compound	case	method	remark	result
titanium diantimonide (101)/yttrium fluoride (010) stack	-	r²SCAN+rVV10	-	minimum interfacial distance 2.13 Å; interface dipole potential step ΔV 0.70 eV
MoSeTe/tin disulfide bilayer	-	HSE06 with r²SCAN's spin-orbit shift	unreliable, as it has next to no gap	theoretical energy gap of the bottom layer 2.457 eV; theoretical energy gap of the top layer 1.592 eV
rhodium(111)/BaAgSb(0001) stack	-	r²SCAN+rVV10	-	minimum interfacial distance 2.89 Å; interface dipole potential step ΔV 3.62 eV
SiGe(001) with a ruthenium dioxide overlayer	-	r²SCAN with HSE06 band edges	this method failed its lab check	Ec − EF at the interface 0.73 eV; EF − Ev at the interface 0.30 eV
tin(100)/Si-terminated ruthenium monosilicide (111) (caesium chloride structure) interface	-	r²SCAN+rVV10	-	W_sep 1.49 J m-2; min(W_sep, 2γ_metal) 1.19 J m-2; Young–Dupré contact angle 0 deg; equilibrium interfacial distance d0 2.29 Å
silicon(001) with a Zr2Rh overlayer	-	r²SCAN with HSE06 band edges	this method failed its lab check	Ec − EF at the interface 0.33 eV; EF − Ev at the interface 0.79 eV
trinickel boride (010) on c-BN(111)B	-	r²SCAN+rVV10 with HSE06 band edges	this method failed a lab check: a barrier's change between two metals on one substrate	Ec − EF at the interface 4.58 eV; EF − Ev at the interface 1.21 eV
zinc oxide (0001) with an Ag3In overlayer	-	r²SCAN with HSE06 band edges	this method failed its lab check	Ec − EF at the interface -0.15 eV; EF − Ev at the interface 2.65 eV
bismuth(0001)/monolayer tungsten diselenide	-	r²SCAN+rVV10	-	unrelaxed work of separation W_sep 0.274 J m-2; monolayer–substrate separation 3.449 Å; WF of the contact 4.011 eV; vacuum level (VL) shift due to the added sheet -0.079 eV
iron platinum (101)/PrHg(111) stack	-	r²SCAN+rVV10	-	W_sep 2.70 J m-2; minimum interfacial distance 2.50 Å; work function of the film minus that of the substrate 2.19 eV
SbW on amorphous HfO2	-	r²SCAN with HSE06 band edges	a learned potential made the glass; doubtful	EF − Ev at the interface 3.403 eV
La0.5Y0.5Al0.75Sc0.25O3–Na0.5Ag0.5TaO3 heterointerface, strained to Na0.5Ag0.5TaO3 (001)	-	a dielectric-dependent hybrid + spin-orbit coupling	-	valence band lineup (first layer measured from the second layer) -0.732 eV; theoretical energy gap of the first layer 6.894 eV; theoretical energy gap of the second layer 3.476 eV
P42/mnm RuO2(100) on Fm-3m ZrO2(111)	-	r²SCAN+rVV10 with HSE06 band edges	this method failed a lab check: a barrier's change between two metals on one substrate	Ec − EF at the interface 2.82 eV; EF − Ev at the interface 2.18 eV
N-doped NiSi(212)/Si(001) interface (N on Si site)	1.69×10¹⁴/cm²	HSE06 hybrid DFT	another sort of site lies lower; the contact is strongly strained; the reference site may not be converged; an idealized interface; the same calculation in r2SCAN failed its lab check	energy of segregation to the interface from within NiSi -3.10 eV
crystalline TiWN2/amorphous hafnium oxide interface, interfacial oxygen 4.5 nm⁻²	-	r2SCAN meta-GGA	a learned potential made the glass; this method failed its lab check	WF_eff 4.872 eV
P63/mmc PtSn(10-10) on P63/mmc Ti2AlC(0001)	-	r²SCAN+rVV10	-	W_sep 3.51 J m-2; minimum interfacial distance 2.58 Å; work function of the film minus that of the substrate -0.27 eV
cobalt disilicide (110)/tantalum(V) nitride (001) stack	-	r²SCAN+rVV10	-	minimum interfacial distance 1.80 Å; interface dipole potential step ΔV 0.81 eV
amorphous Hf0.7B0.3O1.59N0.18/4H-SiC interface	-	r²SCAN with hybrid band edges	a learned potential made the glass; this method failed a lab check: barrier for electrons	conduction band lineup (insulator measured from the semiconductor) 0.871 eV
amorphous Nb0.8Mg0.2O1.89N0.21/4H-SiC interface	-	r²SCAN with hybrid band edges	a learned potential made the glass	valence band lineup (semiconductor measured from the insulator) 1.842 eV
CuAu(101)/tin dioxide (101) (rutile structure) interface	-	r²SCAN+rVV10	-	equilibrium interfacial distance d0 1.71 Å
Fm-3m NdS(100) on P-3m1 SrZn2As2(10-11)	-	r²SCAN+rVV10	this method failed a lab check: work of separation	W_sep 1.01 J m-2
amorphous Zr0.7Lu0.3O1.85 on GaN	-	dielectric-dependent PBE0	a learned potential made the glass	theoretical insulator band gap 5.647 eV
ferroelectric orthorhombic zirconia(210)/tungsten carbide (11-20) stack	-	r²SCAN+rVV10	this method missed its lab check	film's out-of-plane static permittivity 22.6
F-43m CuCl(110) on I-42d ZnSiAs2(110)	-	r²SCAN+rVV10	this method missed its lab check	valence band lineup (film measured from the substrate) 0.19 eV; conduction band lineup (film measured from the substrate) -0.25 eV
NbIr3(100)/SrZn2P2(10-11) stack	-	r²SCAN+rVV10	this method failed a lab check: work of separation	W_sep 2.64 J m-2
InGaP2(110) with a palladium monogermanide overlayer	-	r²SCAN with HSE06 band edges	this method failed a lab check: a barrier's change between two contacts on one III–V crystal; this method failed a lab check: a barrier's change between two nitrides or other such compounds on Si or Ge	Ec − EF at the interface 0.92 eV; EF − Ev at the interface 0.81 eV
titanium dioxide (100) (P4_2/mnm)/ruthenium monosilicide (100) heterointerface	-	r²SCAN+rVV10 with HSE06 band edges	-	valence band lineup (film measured from the substrate) -2.64 eV; conduction band lineup (film measured from the substrate) 0.04 eV
vanadium dihydride (111)/zirconium disulfide (0001) stack	-	r²SCAN+rVV10	-	minimum interfacial distance 2.32 Å; interface dipole potential step ΔV -0.96 eV
zinc germanium nitride (010)/ferroelectric orthorhombic hafnium oxide (210) stack	-	r²SCAN+rVV10	-	W_sep 1.86 J m-2; minimum interfacial distance 1.82 Å; interface dipole potential step ΔV 0.61 eV
crystalline NbTaC2/amorphous hafnium oxide interface, interfacial oxygen 2 nm⁻²	-	r2SCAN meta-GGA	a learned potential made the glass	work function of the separated electrode 5.512 eV; unrelaxed work of separation 3.515 J m-2
crystalline W3HfN4/amorphous alumina interface, interfacial oxygen 4.5 nm⁻²	-	r2SCAN meta-GGA	a learned potential made the glass; this method failed its lab check	WF_eff 5.082 eV
calcium telluride (100)/calcium fluoride (111) stack	-	r²SCAN+rVV10	-	W_sep 0.50 J m-2; minimum interfacial distance 2.29 Å; interface dipole potential step ΔV 0.81 eV